{"compound": "Al substituted at the Hf position in non-crystalline Hf41Si11N48", "system": "site-averaged", "method": "r2SCAN", "remark": "not checked against measurements; a learned potential made the glass; some hops differ from the host atom's; only 2 sites gave a value; sites were chosen for an easy hop of the host's atom", "binding energy of the solute–V_Hf pair at neighbouring sites (positive = bound) [eV]": -0.09}
{"compound": "Pd substituted at the Hf position in non-crystalline Hf41Si11N48", "system": "site-averaged", "method": "PBEsol on r2SCAN geometries", "remark": "not checked against measurements; a learned potential made the glass; some hops don't start from their lowest state; only 1 site gave a value; sites were chosen for an easy hop of the host's atom", "binding energy of the solute–V_Hf pair at neighbouring sites (positive = bound) [eV]": -1.20}